Calculations on Co-site Ir (IrCo) in tetragonal Ga5CoU [P4/mmm] (substituted fraction x = 1/4) with DFT (PBEsol) yield a substitution energy of -0.62 eV.
With DFT (PBEsol), we obtain for Al-site Si (SiAl) (site 2 of 3) in triclinic Al3GaIn2As6 [P1] (substituted fraction x = 1/12) (remark: doubtful) a substitution energy of 1.44 eV.
With PET-OMAD-S+D3(BJ) (machine-learned potential), we obtain for As-site Si (SiAs) (next to 4 In) in orthorhombic Ga2In5P5As2 [Imm2] (substituted fraction x = 1/4) a substitution energy of 1.29 eV.
With r2SCAN+D3(BJ)-ATM, we obtain for Be substituting for Zn in LiNbO3-type ZnTiO3 [R3c] (1 in 8) a substitution energy of -1.52 eV.
With DFT (PBEsol), we obtain for Co-site Rh (RhCo) (site 2 of 3) in orthorhombic Co5La2B4 [Fmmm] (substituted fraction x = 1/15) a substitution energy of -0.37 eV.
With DFT (PBEsol), we obtain for Li substituting for In in alpha′-Ag3In [Pm-3m] (1 in 8) (remark: doubtful) a substitution energy of -0.55 eV.
Calculations on Co substituting for Sn in Cd2SnO4 [Pbam] (1 in 4) with GAM (remark: doubtful: it includes the strain energy of another functional's geometry) yield a substitution energy of 4.41 eV.
With DFT (r2SCAN), we obtain for Rb-site Ba (BaRb) in tetragonal ordered Cs0.5Rb0.5BrF [I4mm] (substituted fraction x = 1/5) a substitution energy of -3.09 eV.
With r2SCAN+rVV10, we obtain for Bi-site Nb (NbBi) (site 1 of 2) in beta-TaBiO4 (substituted fraction x = 1/4) a substitution energy of -1.47 eV.
Calculations on Al-site Zn (ZnAl) (site 3 of 5) in monoclinic ordered In0.125Ga0.25Al0.625P [Pm] (substituted fraction x = 1/10) with WC (remark: doubtful: it includes the strain energy of another functional's geometry) yield a substitution energy of 1.69 eV.
Calculations on Ga-site As (AsGa) in B2 GaCo (substituted fraction x = 1/16) with BEEF-vdW (remark: doubtful: it includes the strain energy of another functional's geometry) yield a substitution energy of 0.98 eV.
With PBEsol+D3(BJ), we obtain for Sn-site Sb (SbSn) in orthorhombic Sn2ZnNa2S6 [Fdd2] (substituted fraction x = 1/8) (remark: doubtful: it includes the strain energy of another functional's geometry) a substitution energy of 1.32 eV.
Calculations on Te-site Sb (SbTe) in rhombohedral Ge7S2Se4Te [R3m] (substituted fraction x = 1/4) with DFT (PBEsol) (remark: doubtful: it relaxed to a cell whose proportions differ from the given one's by over 8%) yield a substitution energy of 0.60 eV.
Calculations on Mg-site Pt (PtMg) in rhombohedral MgCN2 [R-3m] (substituted fraction x = 1/16) with DFT (PBEsol) yield a substitution energy of 5.20 eV.
Calculations on Mo substituting for Ta (site 2 of 7) in Ta15Nb [Cmmm] (1 in 45) with DFT (r2SCAN) yield a substitution energy of -0.37 eV.
Calculations on Ni-site Co (CoNi) (next to 12 Ni) in cubic Ni7Cr [Fm-3m] (substituted fraction x = 1/28) with PET-OMat-S (machine-learned potential) yield a substitution energy of -0.02 eV.